Computed values

| compound | space group | method | result |
|---|---|---|---|
| LaSn | Cmmm, orthorhombic | r2SCAN | unscreened plasma energy of free electrons 3.40 eV; least unscreened plasma energy over polarisations 3.11 eV; lowest plasmon 12.57 eV; plasmonic quality −ε1/ε2 at 633 nm 0.05; sunlight absorbed by an opaque piece 43 %; daylight through a 10 nm film 23 % |
| PdC10N2H10Cl6 | P-1, triclinic | r²SCAN+rVV10 | hole mass (at 9° from b) 29 m_e |
| ScMgZnAl | Pmmm, orthorhombic | r2SCAN | unscreened plasma energy of free electrons 5.48 eV; least unscreened plasma energy over polarisations 4.32 eV; lowest plasmon 13.63 eV; plasmonic quality −ε1/ε2 at 633 nm 0.05; sunlight absorbed by an opaque piece 39 %; daylight through a 10 nm film 23 % |
| Rb2ZnBr4 | Pnma | r²SCAN+rVV10 | electron density of states mass 0.37 m_e; effective density of conduction states at 300 K 5.6e+18 per cm³; distance to the next conduction band 0.69 eV; hole mass 1.2 m_e; hole density of states mass 2.6 m_e; effective density of valence states at 300 K 1e+20 per cm³ |
| C5H9CuNO5 | P-1, triclinic | r²SCAN+rVV10 | mean Bader basin volume (N) 11.4 Å³; mean Bader basin volume (H) 6.0 Å³; mean Bader basin volume (Cu) 9.2 Å³; mean Bader basin volume (C) 7.4 Å³; mean Bader basin volume (O) 15.4 Å³ |
| K2NpTaO6 | Fm-3m, cubic | r2SCAN | distance to the next valence band of its spin 0.69 eV |
| Y3RhPt2In2Ge | Amm2, orthorhombic | r2SCAN | reflectance (450 nm) 48 %; reflectance (550 nm) 47 %; reflectance (633 nm) 47 %; reflectance (650 nm) 48 % |
| Zr3NiIrPdAl3 | P-6 | r2SCAN | quadrupole coupling size (Ni) 14.0 MHz; highest NQR line (Ni) 7.02 MHz; field gradient Vzz (Pd) 15.8 ×10²¹ V/m²; field gradient's asymmetry (Pd) 0.00; quadrupole coupling size (Pd) 252 MHz; highest NQR line (Pd) 75.6 MHz |
| Fe2RhPd | P4/mmm, tetragonal | r2SCAN | interband ε2 (0.5 eV) 35; interband ε2 (0.75 eV) 27; interband ε2 (1 eV) 27; interband ε2 (1.25 eV) 30; interband ε2 (1.5 eV) 27; interband ε2 (2 eV) 22 |
| Sr3Ir4Ge4 | Immm | r2SCAN | resistivity times mean free path along worst axis 52.0 ×10⁻¹⁶ Ω m² |
| CsGaHP3O10 | C2, monoclinic | r²SCAN shifted to the HSE06 gap | refractive index at 589 nm (at 56° from c) 1.55; refractive index at 589 nm (along b) 1.56; refractive index at 589 nm (at 34° from a) 1.58 |
| NbNiGa | F-43m | r2SCAN | distance to the next valence band 0.00 eV |
| Sc2ZrZn | P4/mmm, tetragonal | r2SCAN | wavelength (dip in reflectance) 660 nm; reflectance (dip in reflectance) 49 % |
| HfCu2Ag | Fm-3m, cubic | r2SCAN | nearest neighbours (Cu–Ag) 2.70 Å; nearest neighbours (Hf–Cu) 2.70 Å |
| Zr4MnIr3 | I4/mmm, tetragonal | r2SCAN | site moments (Zr) -0.15 μB; site moments (Mn) 3.57 μB |
| Cs2Sc2PaTe6 | C2/m | r²SCAN+rVV10 | magnetic moment 0.09 μB/atom |